Task: estimate the DFT (PBE) result for P incorporated on the O sublattice in periclase (MgO) (1-in-16 replacement) (remark: doubtful: it includes the strain energy of another functional's geometry).
Answer: substitution energy E_sub 9.11 eV

Task: estimate the DFT (PBE) result for the (110) surface of WGeSi (I4mm) (11.5 Å film) (remark: doubtful: it includes the strain energy of another functional's geometry).
Answer: surface energy σ 1.95 J/m²

Task: estimate the PBE+D3(BJ) result for a sheet of ScSbSTe2 (R3m) (1 layer) (remark: doubtful).
Answer: conduction band minimum below the vacuum level 3.32 eV

Task: estimate the DFT (PBEsol) result for a (11-20) surface slab of AsP (t ≈ 9 Å, outermost As atoms replaced with Sb) (remark: doubtful: the cells may differ in a second way, such as a distortion that only some of them made, so their differences needn't come from the stated change).
Answer: density of states within about 0.2 eV of the Fermi energy 0.140 states/eV per atom

Task: estimate the DFT (PBEsol) result for ZnBe2Cd2Mg3S8 (#3).
Answer: formation energy per atom -1.02 eV/atom

Q: What does DFT-LDA give for the (001) alpha-MoSi2 surface (3.9 Å slab)?
A: The vacuum work function is 4.59 eV.
As measured, MoSi2 (I4/mmm) has a work function of 4.73 eV.

Q: What does DFT-LDA give for the (11-20) SnPbSb2 surface (#187) (5.1 Å slab) (remark: doubtful)?
A: The density of states within about 0.2 eV of the Fermi energy is 0.619 states/eV per atom.

Q: What does DFT (PBE) give for ZnHgBa2O4 (#123) ((001) biaxial strain ε∥ = +2%, ordered-cell indexing)?
A: The lattice parameter a is 4.130 angstrom and the c-axis lattice parameter is 9.318 angstrom.

Q: What does DFT (PBEsol) give for the (11-20) AlYN2 surface (#160) (5.1 Å slab)?
A: The ionization energy is 3.61 eV.

Task: estimate the DFT (PBEsol) result for Sn2Mg4SiGeN8 (#1).
Answer: crystal density 4.540 g/cm^3, average nearest-neighbor distance ⟨dNN⟩ 1.905 angstrom, lattice parameter a 5.285 angstrom, cell parameter along the b axis 5.657 angstrom, c-axis lattice parameter 6.697 angstrom and Ge–neighbour distance averaged over the 4 closest atoms 1.867 angstrom

Q: What does DFT (PBE) give for GaYO3 (#155)?
A: The theoretical E_gap is 3.27 eV.

Q: What does DFT (PBEsol) give for the (10-10) HfN surface (#194) (10.8 Å slab)?
A: The density of states within about 0.2 eV of the Fermi energy is 0.380 states/eV per atom.